First-principles data

compound & system & theory & remark & result \\
\hline
Si(nPr)Cl3 adsorbed on hydroxylated monoclinic HfO2(-111), with 2.3 terminal OH and 2.3 bridging OH per nm² & coverage 0.76 per nm², reacted: split into SiC3H7Cl2 (on Hf and O) and Cl (on Hf), 1 Si-Cl bond opened & RPBE-D3//r2SCAN+rVV10 & not checked against measurements; other products may be lower & reactive adsorption energy E$_{ads}$ vs. gas-phase adsorbate (more negative = stronger binding) -2.03 eV \\
NH2N adsorbed on W(110) & - & optB88-vdW//rev-vdW-DF2 & the same calculation in rev-vdW-DF2 missed its lab check & ΔE$_{form}$ (ref. NH$_{3}$(g) and H$_{2}$(g)) -0.47 eV \\